Simulation summary

crystal, space group, system, functional, remark, interaction energy of the pair (negative for attraction) [eV]
Ba6Ni2SiO7, P1, close pair, r2SCAN+rVV10, doubtful: it includes the strain energy of another functional's geometry, -1.781
Cd4O7SeZn4, R3m, distant dopant pair, DFT (r2SCAN), -, -0.982
Li18Th9As16Se2, C2/m, middle pair, hybrid DFT (HSE06), doubtful: it includes the strain energy of another functional's geometry, 0.080
C9Mo8Sr, R3m, distant dopant pair, HSE12, doubtful: it includes the strain energy of another functional's geometry, -0.969
Al5Ca4GaPt8Si2, C2, near pair, MACE-MPA-0 (machine-learned potential), -, -0.001
Rb6In5GeAs6, P-1, middle pair, SCAN+rVV10, doubtful: it includes the strain energy of another functional's geometry, -0.038
Co6Ge5Mn6W, Cm, near pair, hybrid DFT (HSE06), doubtful: it includes the strain energy of another functional's geometry, -1.324
Ag4Al7Cu2In, Cm, pair arrangement: intermediate, r2SCAN+SOC, doubtful: it includes the strain energy of another functional's geometry, 0.065
Ta4BiS7, R-3m, far pair, DFT (r2SCAN), doubtful: it includes the strain energy of another functional's geometry, -0.078
Ge4Mg7Pb, C2/m, near pair, hybrid DFT (HSE06), doubtful: it includes the strain energy of another functional's geometry, 0.066
CaLa13Zr2, P4/mmm, distant dopant pair, DFT (r2SCAN), doubtful, -0.087
AsPb6Se2Sn2Te5, Cm, distant dopant pair, MACE-MPA-0 (machine-learned potential), -, -0.203
Cl2Nb3S16Te6W9, Cm, distant dopant pair, rVV10, "doubtful: the cells may differ in a second way, such as a distortion that only some of them made, so their differences needn't come from the stated change", -0.951
CdGa5In2S2Se6, Cm, pair arrangement: intermediate, r2SCAN+D4, doubtful: it includes the strain energy of another functional's geometry, 0.127
In7SnAs5Sb, P1, far pair, DFT-PBEsol, -, -0.037
Al7GeTi4, C2, distant dopant pair, DFT (LDA), doubtful: it includes the strain energy of another functional's geometry, 0.103
CdMg2Se8Zn5, I-4m2, distant dopant pair, PET-OMAD-S (machine-learned potential), -, -0.028
InAlGa6Sb8, Pm, close pair, MS0, doubtful: it includes the strain energy of another functional's geometry, 0.007
C5K3Pd3Rb3Si, P3, distant dopant pair, DFT-PBEsol, -, -0.600
Cd2N27Sc25, R-3m, distant dopant pair, PET-OMat-S (machine-learned potential), -, 0.230
O9PbTi8, R3m, near pair, r2SCAN+SOC, doubtful: it includes the strain energy of another functional's geometry, 0.067
Hg3Mg2SbTe6Zn2, P1, near pair, r2SCAN+D4, doubtful: it includes the strain energy of another functional's geometry, -0.313
Hf3Zr13W2P18, C2, far pair, PET-OMat-S (machine-learned potential), "doubtful: the cell, or its vacuum, may be too small for this result", 0.128
Cu2Ru6TaTi7, C2/m, distant dopant pair, r2SCAN+SOC, doubtful: it includes the strain energy of another functional's geometry, 0.136
Nb6CS7, P1, close pair, r2SCAN+D3(BJ), doubtful: it includes the strain energy of another functional's geometry, -1.319
Cs3Y3Zn3BiSe8, Cm, middle pair, DFT (LDA), doubtful: it includes the strain energy of another functional's geometry, -0.269
ZrSn3S5BrTe2, Cm, close pair, MACE-MPA-0 (machine-learned potential), -, 0.079
C4Hf2MoN4Zr5, Fmm2, near pair, r2SCAN+SOC, doubtful: it includes the strain energy of another functional's geometry, 0.531
Al11As4MgN8, Cm, near pair, OFR2, doubtful: it includes the strain energy of another functional's geometry, 0.771
Co7ReFe8, Cmmm, middle pair, DFT (r2SCAN), doubtful, 0.016
Mg5Pt20Sn2Zn13, C2/m, pair arrangement: intermediate, BEEF-vdW, doubtful: it includes the strain energy of another functional's geometry, 0.004
Al7As2P6Si, Imm2, distant dopant pair, PET-OMat-S (machine-learned potential), -, 0.602